DFT results

When an O atom (neighbours Ga at 1.96 Å (which has 5 O), Zn at 1.97 Å (4 O), In at 2.11 Å (6 O), In at 2.23 Å (6 O)) in amorphous InGaZnO4 (defect-free, quenched sample 2, 1 eV broadening, energy scale calibrated to ZnO's measured peak) is calculated with r²SCAN with a full core hole (remark: not checked against measurements; a learned potential made the glass), the O K-edge absorption cross section at the 1st of 2 peaks is 1.21 Mb and the O K-edge absorption cross section at the 2nd of 2 peaks is 0.78 Mb.